gas-phase reaction Ge(OEt)2 → Ge(OEt) + OEt / a collision-limit estimate on r2SCAN-D4//PBE0-D3(BJ) (remark: not checked against measurements) / log10 k∞ (s⁻¹), upper bound, 200 °C -20.6 / log10 k∞ (s⁻¹), upper bound, 300 °C -13.5 / log10 k∞ (s⁻¹), upper bound, 400 °C -8.5
gas-phase reaction ZrCl4(NHMe2) → ZrCl4 + HNMe2 / a collision-limit estimate on PBE0-D3(BJ) (remark: not checked against measurements) / log10 k∞ (s⁻¹), upper bound, 200 °C 7.0 / log10 k∞ (s⁻¹), upper bound, 300 °C 8.9 / log10 k∞ (s⁻¹), upper bound, 400 °C 10.2
gas-phase reaction B(GeH3)Cl2 → BCl2 + GeH3 / a collision-limit estimate on CCSD(T)//PBE0-D3(BJ) (remark: not checked against measurements) / log10 k∞ (s⁻¹), upper bound, 200 °C -19.8 / log10 k∞ (s⁻¹), upper bound, 300 °C -13.3 / log10 k∞ (s⁻¹), upper bound, 400 °C -8.7
gas-phase reaction IrCp(cod) → IrCp + cod, cod: 1,5-cyclooctadiene / a collision-limit estimate on ωB97M(2)//PBE0-D3(BJ) (remark: not checked against measurements) / log10 k∞ (s⁻¹), upper bound, 200 °C -38.3 / log10 k∞ (s⁻¹), upper bound, 300 °C -28.0 / log10 k∞ (s⁻¹), upper bound, 400 °C -20.8
gas-phase reaction GaF3(NH2Me) → GaF3 + MeNH2 / a collision-limit estimate on PBE0-D3(BJ) (remark: not checked against measurements) / log10 k∞ (s⁻¹), upper bound, 200 °C -0.5 / log10 k∞ (s⁻¹), upper bound, 300 °C 2.6 / log10 k∞ (s⁻¹), upper bound, 400 °C 4.9
gas-phase reaction BMe2F → BMeF + Me / a collision-limit estimate on PBE0-D3(BJ) (remark: not checked against measurements) / log10 k∞ (s⁻¹), upper bound, 200 °C -29.0 / log10 k∞ (s⁻¹), upper bound, 300 °C -20.6 / log10 k∞ (s⁻¹), upper bound, 400 °C -14.8
gas-phase reaction Si(CH2tBu)Cl3 → SiCl3 + CH2tBu / a collision-limit estimate on ωB97M(2)//PBE0-D3(BJ) (remark: not checked against measurements) / log10 k∞ (s⁻¹), upper bound, 200 °C -22.2 / log10 k∞ (s⁻¹), upper bound, 300 °C -14.8 / log10 k∞ (s⁻¹), upper bound, 400 °C -9.5
gas-phase reaction Fe(C2Me2)(CO)4 → Fe(C2Me2)(CO)3 + CO, C2Me2: 2-butyne / a collision-limit estimate on CCSD(T)//PBE0-D3(BJ) (remark: not checked against measurements; a large T1 diagnostic) / log10 k∞ (s⁻¹), upper bound, 200 °C 10.6 / log10 k∞ (s⁻¹), upper bound, 300 °C 11.9 / log10 k∞ (s⁻¹), upper bound, 400 °C 12.8
the gas-phase reaction Pt(dmap)2 → Pt(dmap) + dmap, dmap: 1-dimethylamino-2-propoxo / a collision-limit estimate on r2SCAN-D4//PBE0-D3(BJ) (remark: not checked against measurements) / log10 k∞ (s⁻¹), upper bound, 200 °C -30.6 / log10 k∞ (s⁻¹), upper bound, 300 °C -21.3 / log10 k∞ (s⁻¹), upper bound, 400 °C -14.7
the gas-phase reaction ZnCl(dmp) → ZnCl + dmp, dmp: 3-dimethylaminopropyl / a collision-limit estimate on ωB97M-V//PBE0-D3(BJ) (remark: not checked against measurements; unsure, as CCSD(T) disagrees) / log10 k∞ (s⁻¹), upper bound, 200 °C -18.9 / log10 k∞ (s⁻¹), upper bound, 300 °C -12.2 / log10 k∞ (s⁻¹), upper bound, 400 °C -7.4
gas-phase reaction AlF3 → AlF2 + F / a collision-limit estimate on r2SCAN-D4//PBE0-D3(BJ) (remark: not checked against measurements) / log10 k∞ (s⁻¹), upper bound, 200 °C -51.8 / log10 k∞ (s⁻¹), upper bound, 300 °C -39.7 / log10 k∞ (s⁻¹), upper bound, 400 °C -31.2
the gas-phase reaction WCl5Br → WCl5 + Br / a collision-limit estimate on r2SCAN-D4//PBE0-D3(BJ) (remark: not checked against measurements; spin-orbit coupling is treated only roughly) / log10 k∞ (s⁻¹), upper bound, 200 °C -2.2 / log10 k∞ (s⁻¹), upper bound, 300 °C 1.2 / log10 k∞ (s⁻¹), upper bound, 400 °C 3.5